First-principles data

Formula & Space group & Functional & D$_{calc}$ [g cm⁻³] & Average distance from each atom to its closest neighbor [Å] & Cell length a [Å] & Lattice parameter b [Å] & Lattice constant c [Å] & ⟨d$_{NN}$⟩ for I [Å] \\
\hline
H2InI3Br2 & P1 & r2SCAN+D3(BJ) & 3.993 & 2.018 & 5.695 & 7.237 & 7.623 & 2.146 \\